{"formula": "ClFLi", "sg": "I4/mmm", "xc": "BLYP", "formation energy [eV/atom]": -1.86}
{"formula": "Al₂BaGe₂", "sg": "I4/mmm", "xc": "GGA-PBEsol", "formation energy [eV/atom]": -0.44}
{"formula": "Ag₃CuNi", "sg": "Cm", "xc": "r2SCAN meta-GGA", "formation energy [eV/atom]": 0.20}
{"formula": "S₃Sc₅Se₃Y", "sg": "Cm", "xc": "DFT-LDA", "remark": "doubtful: it includes the strain energy of another functional's geometry", "formation energy [eV/atom]": -2.01}
{"formula": "CuHg2ScSe4", "sg": "I-4", "xc": "HSE06 hybrid DFT", "formation energy [eV/atom]": -0.74}
{"formula": "Ga3AlNAs3", "sg": "Pmm2", "xc": "r2SCAN meta-GGA", "formation energy [eV/atom]": -0.44}
{"formula": "GaIrSc", "sg": "P6̄m2", "xc": "HSE06 hybrid DFT", "formation energy [eV/atom]": -0.94}
{"formula": "Al₅NiPd₄", "sg": "P4/mmm", "xc": "DFT-LDA", "remark": "doubtful: it includes the strain energy of another functional's geometry", "formation energy [eV/atom]": -0.85}